At the PBEsol level, a (001) slab of CdO (about 12 Å thick, with Cu for the outermost Cd) shows an average nearest-neighbor distance of 2.187 angstrom, a geometric thickness (center to center of the outermost atoms) of 9.105 angstrom and a distance from a substituted site to the nearest host atom in the film of 2.090 angstrom.
At the PBE level, a Ga3PAs2(010) slab [Imm2, no. 44] (6.0 Å film) shows an average nearest-neighbor distance of 2.423 angstrom, a geometric slab thickness excluding atomic radii of 4.487 angstrom and a smallest interatomic separation of 2.396 angstrom.
At the PBE level, a HfTiSi4(110) slab [F222, no. 22] (6.4 Å film) shows an average nearest-neighbor distance of 2.479 angstrom, a geometric slab thickness excluding atomic radii of 5.738 angstrom and a smallest interatomic separation of 2.385 angstrom.
According to PBE, a NbW2Si6(001) slab [C2/m, no. 12] (18.1 Å film) has an average nearest-neighbor distance of 2.584 angstrom, a geometric slab thickness excluding atomic radii of 17.24 angstrom and a smallest interatomic separation of 2.464 angstrom.
At the PBE level, the (0001) surface of trigonal Te [P3221] (21.9 Å film) shows an average nearest-neighbor distance of 2.868 angstrom, a geometric slab thickness excluding atomic radii of 18.85 angstrom and a smallest interatomic separation of 2.772 angstrom.
According to PBEsol, a Pt2GeSi(100) slab [Pmma, no. 51] (4.9 Å film) has an average nearest-neighbor distance of 2.447 angstrom, a geometric slab thickness excluding atomic radii of 2.552 angstrom and a smallest interatomic separation of 2.430 angstrom.
According to PBE, an YSc5N6(100) slab [C2/m, no. 12] (9.7 Å film) has an average nearest-neighbor distance of 2.119 angstrom, a geometric slab thickness excluding atomic radii of 8.156 angstrom and a smallest interatomic separation of 2.013 angstrom.
At the PBEsol level, the (001) surface of Au [I4/mmm] (10.1 Å film) (remark: doubtful) shows an average nearest-neighbor distance of 2.799 angstrom, a geometric slab thickness excluding atomic radii of 8.507 angstrom and a smallest interatomic separation of 2.778 angstrom.
At the PBEsol level, the (100) surface of SrPd2As2 [P4/nmm] (6.6 Å film) shows an average nearest-neighbor distance of 2.621 angstrom, a geometric slab thickness excluding atomic radii of 4.831 angstrom and a smallest interatomic separation of 2.442 angstrom.
At the r2SCAN level, a GaAlS3(001) slab [C2/m, no. 12] (13.5 Å film) shows an average nearest-neighbor distance of 2.259 angstrom, a geometric slab thickness excluding atomic radii of 12.46 angstrom and a smallest interatomic separation of 2.217 angstrom.
At the PBEsol level, the (11-20) surface of PbGeCSi [P3m1] (5.7 Å film) shows an average nearest-neighbor distance of 2.070 angstrom, a geometric slab thickness excluding atomic radii of 4.664 angstrom and a smallest interatomic separation of 1.767 angstrom.
At the r2SCAN level, the (010) facet of iridarsenite (IrAs2) (6.1 Å film) shows an average nearest-neighbor distance of 2.410 angstrom, a geometric slab thickness excluding atomic radii of 4.697 angstrom and a smallest interatomic separation of 2.359 angstrom.
According to PBE, a (001) slab of NiO (about 8 Å thick, with Mg for the outermost Ni) has an average nearest-neighbor distance of 2.093 angstrom, a geometric thickness (center to center of the outermost atoms) of 6.433 angstrom and a distance from a substituted site to the nearest host atom in the film of 2.083 angstrom.
According to PBEsol, a CoNiSi(010) slab [Pnma, no. 62] (3.6 Å film) has an average nearest-neighbor distance of 2.301 angstrom, a geometric slab thickness excluding atomic radii of 2.329 angstrom and a smallest interatomic separation of 2.255 angstrom.
At the PBEsol level, a Ni3Al4(001) slab [C2/m, no. 12] (13.5 Å film) shows an average nearest-neighbor distance of 2.380 angstrom, a geometric slab thickness excluding atomic radii of 11.96 angstrom and a smallest interatomic separation of 2.334 angstrom.
At the PBEsol level, the (100) surface of RuNiSi2 [P21] (4.6 Å film) shows an average nearest-neighbor distance of 2.310 angstrom, a geometric slab thickness excluding atomic radii of 3.334 angstrom and a smallest interatomic separation of 2.303 angstrom.